Cs₂PbSF₂ (space group Pmn2₁, No. 31) / r²SCAN / formation enthalpy: -2.11 eV per atom
Dy₂Sc₃S₆ (space group C2/c, No. 15) / r²SCAN / K0: 85 GPa